DFT results

compound, system, functional, remark, result
Si–N bond-breaking reaction between HF and Si(NH2)2F-NHSiH3 (silicon nitride in the cluster approximation) under aqueous conditions, "extra explicit waters: 6, etchant: 1 M, mechanism: associative", ωB97M-V/C-PCM//B3LYP-D4, "this method missed its lab check; the change with temperature is unreliable; probably overstates the barrier, as another protonated group would leave first; ωB97M-V's Si-N barriers are far below those from measured etch rates", "log10 of the Eyring rate per bond in s⁻¹ (80 °C, 1 mol/L of etchant) 4.3"
"Si–O bond scission in aqueous Si(OH)3-OSiH3, a molecular model of SiO2, by H2O with the aid of H3PO4", "extra explicit waters: 3, etchant: 1 M, mechanism: associative", DLPNO-CCSD(T)/CBS//B3LYP-D4 plus ωB97M-V/SMD solvation, this method missed its lab check; the change with temperature is unreliable, "log10 of the Eyring rate per bond in s⁻¹ (80 °C, 1 mol/L of etchant) -3.1; log10 of the Eyring rate per bond in s⁻¹ (160 °C, 1 mol/L of etchant) -2.3"
aqueous oxidation of the Si-B bond of SiH2(OH)-BH3⁻ (a cluster model of boron-doped silicon) by H2O2, "3 additional explicit water molecules, 1 M etchant, single-step oxidation", ωB97M-V/C-PCM//B3LYP-D4, "this method missed its lab check; the change with temperature is unreliable; B3LYP-D4 and ωB97M-V disagree, so the saddle may be misplaced; probably too high, as this functional overestimates saddles with a long O-O bond", "log10 of the Eyring rate per bond in s⁻¹ (80 °C, 1 mol/L of etchant) -8.7"
Ga-P hydrolysis step in acidic wet etching of GaP (modeled by the Ga(OH)2(H2O)-PH2 cluster) with aqueous H3O⁺, "no further explicit waters, etchant at 1 mol/L, hydrolysis", r2SCAN-D4/SMD//B3LYP-D4, "this method missed its lab check; the change with temperature is unreliable; the metal has fewer neighbors than in many solids, so may react far more easily than its film; the metal may hold too few waters; with so few waters the separated reactants lie too high, so the etchant seems too reactive; ωB97M-V's barriers on metals are below measured ones", "log10 of the Eyring rate per bond in s⁻¹ (80 °C, 1 mol/L of etchant) 3.1; log10 of the Eyring rate per bond in s⁻¹ (160 °C, 1 mol/L of etchant) 4.9"